Formula; Symmetry; System; Method; Remark; Result
m-ZrO₂; -; C-Sr pair (C_O–Sr_Zr), in its lowest form at each charge; r2SCAN; not checked against measurements; "relaxation volume (charge 0) 13.4 Å³; slope of the formation energy with tensile biaxial strain in the (001) plane (charge 0) -128 meV/%; slope of the formation energy with tensile strain under uniaxial stress along [100] (charge 0) -59 meV/%"
a single Co adatom at a close-packed step of Au(100); -; -; transition-state theory on PBEsol with r²SCAN+rVV10's prefactor; the same calculation in r2SCAN+rVV10 missed its lab check on barriers; "rate per path of hopping on the terrace (25 °C) 2.2e-06 s⁻¹; rate per path of hopping on the terrace (100 °C) 0.011 s⁻¹; rate per path of hopping on the terrace (250 °C) 170 s⁻¹; rate per path of hopping on the terrace (400 °C) 35000 s⁻¹"
reaction IrCp(CO)2* → Ir(CO)2* + (Cp)* on Ir(211) precovered with 7.7 O per nm²; -; 1.82 nm² cell; harmonic transition-state theory on optB88-vdW//rev-vdW-DF2; "the same calculation in rev-vdW-DF2 missed its lab check on clean surfaces' barriers; an adsorbed state may be short-lived; the barrier may be too high, as the path starts above the reactants' lowest state; no saddle was found on the path; may be too fast, as any rise to the separated fragments isn't counted"; "log10 of the forward rate constant in s⁻¹ (200 °C) 10.0; log10 of the forward rate constant in s⁻¹ (300 °C) 10.7; log10 of the forward rate constant in s⁻¹ (400 °C) 11.2"
atomic B on the TiN(100) surface; -; 1.4 B atoms/nm², most stable site; BEEF-vdW on rescaled rev-vdW-DF2 geometries; the same calculation in rev-vdW-DF2 missed its lab check on pure metals; adsorption energy (B taken from gaseous BH3 minus 3/2 H2, negative if exothermic) 0.86 eV
amorphous In-Ga-Zn oxide (In:Ga:Zn = 1:1:2); -; In atom (bonded to 5 O at 2.06 to 2.34 Å), defect-free, quenched sample 7; HSE06 on r²SCAN geometries; "such values missed their lab check, which had only other elements; a learned potential made the glass; the sign means little, as η is near 1"; quadrupole coupling C_Q of ¹¹⁵In -210 MHz
Ta–N bond cleavage in TaO(OH)₂-NHTaO(OH)₂ (a cluster model of an oxidized tantalum nitride surface) by HCl in aqueous solution; -; 3 further explicit waters, etchant at 1 mol/L, its parts already together, a path on which the metal first binds the new group; PBE0-D3(BJ)/SMD//B3LYP-D4; "this method missed its lab check; the change with temperature is unreliable; the metal has fewer neighbors than in many solids, so may react far more easily than its film; the metal may hold too few waters; ωB97M-V's barriers on metals are below measured ones; forms with a further bridge, which can be much lower, were left out"; log10 of the Eyring rate per bond in s⁻¹ (80 °C, 1 mol/L of preassociated etchant) 6.6
V_O–N pair near the HfO₂/GaN(0001) heterointerface; -; 0.8 Å into the amorphous HfO2 from interface 1, the Ga face, (0001), of GaN against HfO2; r2SCAN; "one site in one model; a metastable level in HSE06; includes a wider rearrangement of the stack; the same calculation in HSE06 missed its lab check"; "transition level above valence band of GaN (+1/0) 0.78 eV; transition level above valence band of GaN (0/-1) 0.47 eV"
cubic GaAs; -; Au on the Ga site (Au_Ga), net spin 3 μB at charge +1 and 2 μB at charge 0; r2SCAN; "the spin is unsure; one charge would lose its carrier to a band; from an extrapolated curve; such values missed their lab check"; "relaxation energy (charge +1, from the geometry of charge 0) 0.11 eV; Huang Rhys factor (charge +1, from the geometry of charge 0) 9.6"
beta-Si₃N₄; P6₃/m; Bi on the Si site (Bi_Si), charge 0, spin 1/2, about Cs symmetry, nucleus: Si with 4 N at 1.71 to 1.73 Å, 4.22 Å from the atom with the most spin, mean of 2 alike; PBEsol on HSE06 geometries; this charge is never the stable one; net spin on the atom (in its Voronoi cell) 0.003 electrons
vacancy-compensated C-doped ZrO₂ (monoclinic, P21/c) with 3.12% C on anion sites and 3.12% vacancies on O sites; -; stress-free, Zr32C2O60 cell; HSE06 on r²SCAN+rVV10 geometries; not checked against measurements; "highest filled level relative to the polar Pca21 phase's (aligned at the anions) -0.14 eV; lowest empty level relative to the polar Pca21 phase's (aligned at the anions) 0.01 eV"
In₂O₃ in the amorphous state; -; O atom (bonded to 3 In at 2.04 to 2.11 Å) (the higher in coupling of 2 such), defect-free, quenched sample 7; HSE06 on r²SCAN geometries; "such values missed their lab check; a learned potential made the glass"; quadrupole coupling C_Q of ¹⁷O 6.52 MHz
HfC; Fm-3m; Cl trapped at a vacancy of C; r2SCAN; not checked against measurements; "log10 of the vacancies per host atom needed to trap half of the Cl (100 °C) -70.8; log10 of the vacancies per host atom needed to trap half of the Cl (400 °C) -38.7; log10 of the vacancies per host atom needed to trap half of the Cl (800 °C) -23.8"
a-InZnO (In:Zn = 1:2); -; O atom (neighbours Zn at 1.99 Å (which has 4 O), In at 2.09 Å (5 O), In at 2.18 Å (6 O)), defect-free, quenched sample 1, 1 eV broadening, energy scale calibrated to ZnO's measured peak; r²SCAN with a full core hole; "such values missed their lab check; a learned potential made the glass"; "onset of the O K-edge absorption (where the cross-section reaches 0.25 Mb) 531.27 eV; centroid of the O K-edge absorption (over 528 to 548 eV) 538.18 eV; peak energy of the O K-edge absorption (1st of 2 peaks) 533.1 eV; peak energy of the O K-edge absorption (2nd of 2 peaks) 538.7 eV"
sinoite (Si₂N₂O); -; F-P pair (F_O–P_Si), charge -1, spin 1/2, about C1 symmetry, nucleus: Si with 1 O at 1.62 Å, 3 N at 1.71 to 1.74 Å and 1 P at 2.49 Å, 2.49 Å from the atom with the most spin; PBEsol on HSE06 geometries; "this charge is never the stable one; the isotropic part lacks core polarization"; "isotropic ²⁹Si hyperfine coupling a -3.38 MHz; axial ²⁹Si hyperfine coupling b (A∥ = a + 2b) -7.08 MHz"
a-GaZnO (Ga:Zn = 2:1); -; "Ga atom (neighbours O at 1.84, 1.89, 1.91 and 1.94 Å; nearest metal Zn at 2.98 Å; 4.87 Å from the defect) at an O vacancy (charge +1; the missing O was bonded to 2 Ga and 1 Zn; nearest metals Ga at 1.9 Å, Zn at 2.5 Å, Zn at 2.9 Å, Ga at 3.2 Å and Ga at 3.5 Å)"; LAK on r²SCAN geometries; "not checked against measurements; a learned potential made the glass; the isotropic part lacks core polarization; this form is never the stable one in HSE06"; "isotropic ⁶⁹Ga hyperfine coupling 56.2 MHz; principal ⁶⁹Ga hyperfine value (smallest in size) 53.8 MHz; principal ⁶⁹Ga hyperfine value (middle in size) 54.2 MHz; principal ⁶⁹Ga hyperfine value (largest in size) 60.7 MHz"
Nb3Al; Pm-3n; free-standing 0.2 nm thick (100) film, 1 atomic layer, both faces Al/Nb-terminated; PBEsol on rescaled r²SCAN geometries; functionals differ widely on its moments; "largest atomic magnetic moment 0.25 μB; lowest atomic magnetic moment (negative if opposed to the largest) 0.00 μB; net sum of the atomic magnetic moments (per 3-atom cell) 0.49 μB"